Calculated properties

formula  case  functional  remark  relaxation volume (charge +1, Fermi level at the valence band top) [Å³]  relaxation volume (charge +1, Fermi level at the conduction band bottom) [Å³]  slope of the formation energy with tensile biaxial strain in the (001) plane (charge +1, Fermi level at the valence band top) [meV/%]  slope of the formation energy with tensile strain under uniaxial stress along [100] (charge +1, Fermi level at the valence band top, minimum over orientations) [meV/%]  slope of the formation energy with tensile strain under uniaxial stress along [100] (charge +1, Fermi level at the valence band top, maximum over orientations) [meV/%]
4H-silicon carbide  C–N defect pair (C_{Si}–N_{C}), in its lowest form at each charge  HSE06 hybrid DFT  not checked against measurements  -8.7  -8.3  122  -3  150